r2SCAN run on interstitial O near the interface of nitrided SiO2 on Si(110), 0.4 Å into the amorphous SiO2 from interface 2, bonded to 2 Si at charge 0 (remark: one site in one model; shallow levels aren't counted; the defect moves or rebonds away from this site) finished: equilibrium charge state for any Fermi level position in the Si gap = 0.00 e